Simulation summary

r2SCAN predicts that MoC (P42mc, no. 105) has an incompressibility of 367 GPa.

r²SCAN+U predicts that Cu6B12O25 (C2, no. 5) has a volume of 8.7 Å^3/atom.

r2SCAN gives ordered V3In0.5Ga0.5 (Pm-3, no. 200) a modulus of rigidity of 61 GPa and an elastic modulus of 157 GPa.

r2SCAN predicts that VZrNd2O6 (P21/c, no. 14) has a volume of 13.1 Å^3/atom.

In experiments on Al2BeO4 (chrysoberyl), the bulk modulus is 242 GPa (single crystal, isothermal, K' assumed 4, diamond anvil cell XRD) and the shear modulus is 160 GPa (single crystal, 298 K, isotropic aggregate value). In experiments on Al2BeO4 (Pnma), the Young's modulus is 446 GPa. HSE06 gives Al2BeO4 (Fd-3m, no. 227) a B (HSE06) of 228 GPa, a HSE06 shear modulus G of 167 GPa and an E (HSE06) of 402 GPa.

r2SCAN gives MgPtAl (P63/mmc) a density ρ of 8.57 g/cm^3, a formation energy with respect to competing phases of 68 meV per atom, a crystal binding energy relative to isolated atoms of 4.51 eV/atom and a DOS(EF) of 0.30 per eV per atom.

AFQMC on cohesion (with the RPA's size correction) gives Be3N2 (P63/mmc, no. 194) an AFQMC cohesive energy of 5.25 eV/atom and a correlation fraction of the cohesive energy (E_coh^corr/E_coh) of 30 %.

r2SCAN predicts that Ti2ZrCu4O8 (P2/m, no. 10) has an incompressibility of 122 GPa.

r2SCAN predicts that MoNbTi2 (Immm, no. 71) has a density ρ of 7.04 g/cm^3, a formation energy with respect to competing phases of 15 meV per atom, a crystal binding energy relative to isolated atoms of 5.41 eV/atom and a DOS(EF) of 1.13 per eV per atom.

r2SCAN gives TeO2F (Imm2) a total magnetic moment per atom of 0.00 μB per atom.

r2SCAN predicts that PdCoCrSrP3 (Pbcm, no. 57) has a calculated E_gap of 0.00 eV.

r²SCAN+U gives Ga2Mo4O9 (P-3c1) an incompressibility of 209 GPa.